Ba3SrSn2S8 in C2 | DFT-HSE06 | computed bandgap 3.60 eV